DFT results

Crystal	Symmetry	Functional	Result
MgGeCSe	Pmm2	r2SCAN meta-GGA	effective mass of electrons 0.35 m0
NdMn6Si6	P6/mmm	DFT-LDA	average DOS within approximately ±0.4 eV of the Fermi level 1.842 states/eV per atom; spin polarization around the Fermi energy 29.03 %; largest atomic spin magnetic moment 2.999 μ_B